r2SCAN gives Sc5RhAg4 in P4/mmm an absorption cross section per unit volume of a small sphere in water from 400 to 700 nm of 26 μm²/μm³ and an absorption cross section per unit volume of a small sphere in water from 700 to 1350 nm of 9.9 μm²/μm³.
r2SCAN gives K<sub>2</sub>Br<sub>3</sub>F<sub>6</sub> in C2/c, no. 15 a calculated energy gap of 0.0 eV.
r2SCAN gives La8IrSn2 in C2/m a mean net atomic charge of La from Bader analysis of 0.79 e, a mean net atomic charge of Ir from Bader analysis of -2.47 e and a mean net atomic charge of Sn from Bader analysis of -1.91 e.
HSE06 gives Gd3AmZr4O14 in R-3m a calculated energy gap of 3.4 eV.
r2SCAN predicts that thallium zirconium tantalum oxide (TlZr<sub>2</sub>TaO<sub>8</sub>) in Cmmm, no. 65 has an electron effective mass m* of 0.46 m_e.
r²SCAN shifted to the HSE06 gap predicts that Cu<sub>2</sub>GeSe<sub>2</sub>S in Cmc2<sub>1</sub>, no. 36 has a calculated absorption onset relative to the band gap of 0.04 eV, an energy at which direct absorption first reaches 10 per micrometre of 1.64 eV, a direct absorption coefficient at 589 nm of 19 per μm and a theoretical maximum power conversion efficiency of a 0.5 μm thick solar cell from direct absorption of 30.0 %.
r²SCAN+rVV10 predicts that barium lanthanum telluride (BaLa<sub>2</sub>Te<sub>4</sub>) in Pnma, no. 62 has a m<sub>h</sub>* along a of 0.39 m_e, an effective mass of holes in the b direction of 1.0 m_e and a hole effective mass along the c axis of 1.3 m_e.
r²SCAN shifted to the HSE06 gap predicts that CsEu(BH4)3 in P21212 has an energy at which direct absorption first reaches 1 per micrometre of 3.47 eV, a calculated absorption onset relative to the band gap of 0.07 eV, an energy at which direct absorption first reaches 10 per micrometre of 4.46 eV, a direct absorption coefficient at 589 nm of 0.00 per μm and a theoretical maximum power conversion efficiency of a 0.5 μm thick solar cell from direct absorption of 1.3 %.
r2SCAN gives Rh3K2RbF12 in R-3m a Rb-site V<sub>zz</sub> of 6.12 ×10²¹ V/m², an asymmetry parameter η of the Rb EFG tensor of 0.00, a magnitude of e²qQ/h at the Rb site of 19.8 MHz, a Rb NQR frequency ν<sub>NQR</sub> (highest line) of 9.88 MHz, a K-site V<sub>zz</sub> of -1.75 ×10²¹ V/m² and an asymmetry parameter η of the K EFG tensor of 0.00.
r2SCAN predicts that Y<sub>5</sub>Pt<sub>4</sub> intermetallic in Pnma, no. 62 has a mean net atomic charge of Y from Bader analysis of 1.69 e and a mean net atomic charge of Pt from Bader analysis of -2.12 e.
r2SCAN predicts that lanthanum zinc carbide (LaZnC) in C2/m, no. 12 has a resistivity–mean free path product along the worst axis of 32.2 ×10⁻¹⁶ Ω m² and a degree of spin polarization of the current of 0.0 %.
r2SCAN predicts that Sr2RhTeO6 in C2/m has an elastic stiffness constant C<sub>11</sub> of 170 GPa, an elastic stiffness constant C<sub>12</sub> of 65.5 GPa, an elastic stiffness constant C<sub>13</sub> of 62.8 GPa, an elastic stiffness constant C<sub>22</sub> of 248 GPa, an elastic stiffness constant C<sub>23</sub> of 121 GPa and an elastic stiffness constant C<sub>33</sub> of 259 GPa.
r2SCAN gives Sc<sub>4</sub>Pt<sub>2</sub>Au intermetallic in R-3m, no. 166 a calculated E<sub>g</sub>^SOC of 0.00 eV.
r2SCAN predicts that barium tin phosphide (Ba<sub>4</sub>SnP) in P4/mmm, no. 123 has a magnetic moment per atom of 0.2 μB/atom.
r2SCAN gives Y<sub>3</sub>PdGa<sub>3</sub> intermetallic in C2/m, no. 12 a resistivity–mean free path product along the worst axis of 59.4 ×10⁻¹⁶ Ω m².
r2SCAN predicts that palladium zinc antimonide (Pd<sub>8</sub>ZnSb<sub>2</sub>) in Immm, no. 71 has a bulk modulus of 152 GPa.